At the ωB97X-D3(BJ) level, the transition state of the gas-phase protolysis InCp + PH3 → In(PH2) + CpH (on the S = 0 spin surface) shows a breaking In–C bond length of 2.98 Å, a Mayer bond index of the breaking In···C bond of 0.45, a breaking H–P bond length of 1.71 Å, a Mayer bond index of the breaking H···P bond of 0.47, a length of the developing indium–phosphorus bond of 2.64 Å and a MBO of the forming In–P bond of 0.66. According to ωB97X-D3(BJ), the gas-phase ligand exchange In(CH3)3 + SnCl4 → In(CH3)2Cl + Sn(CH3)Cl3 has a length of the reacting In–C bond in the first reactant of 2.15 Å, an In–C Mayer bond order in the first reactant (reacting bond) of 1.03, a Hirshfeld atomic charge on indium in reactant 1 of 0.60 e, a reacting Sn-Cl bond distance in reactant 2 of 2.28 Å, a second-reactant Mayer bond order for the Sn–Cl bond that undergoes reaction of 1.04 and a Hirshfeld partial charge on the Sn atom of the second reactant of 0.56 e. According to ωB97X-D3(BJ), the transition state for conversion of In(CH$_3$)$_3$ and HBr into In(CH$_3$)$_2$Br and CH$_4$ by homogeneous vapor-phase protonolysis (on the S = 0 spin surface) has a breaking In–C bond length of 2.27 Å, a Mayer bond index of the breaking In···C bond of 0.74, a breaking H–Br bond length of 1.56 Å, a Mayer bond index of the breaking H···Br bond of 0.67, a length of the developing indium–bromine bond of 2.91 Å and a MBO of the forming In–Br bond of 0.30.